Simulation summary

| compound | case | functional | remark | result |
|---|---|---|---|---|
| an adlayer of atomic P on Al-terminated θ-CuAl2(001) | 1.46 nm² cell | rev-vdW-DF2 | not checked against measurements; the surface itself rearranges; at best metastable in rev-vdW-DF2; may be far too high, as forms that rebuild the surface were set aside | E_f per adsorbate at 14.4 nm⁻² (average, referenced to PH3(g) and H2(g)) -0.40 eV |
| Si-terminated C54-TiSi2(111) with an adlayer of C atoms | 1.36 nm² of surface per periodic cell | optB88-vdW//rev-vdW-DF2 | not checked against measurements; the surface itself rearranges; at best metastable in rev-vdW-DF2; lies above a mixture of thinner and denser layers in rev-vdW-DF2 | E_f per adsorbate at 11.0 nm⁻² (average, referenced to CH4(g) and H2(g)) 2.00 eV |